| crystal | symmetry | case | method | distance from the Li atom to its nearest neighbour, Se (charge +1) [Å] | displacement of the Li atom from the lattice site (charge +1) [Å] | distance from the Li atom to its nearest neighbour, Se (charge 0) [Å] | displacement of the Li atom from the lattice site (charge 0) [Å] |
|---|---|---|---|---|---|---|---|
| ordered Mg<sub>0.5</sub>Zn<sub>0.5</sub>Se | P-4m2, #115 | Li on the Mg site (Li<sub>Mg</sub>), chemically ordered alloy | r2SCAN+rVV10 | 2.36 | 0.43 | 2.44 | 0.17 |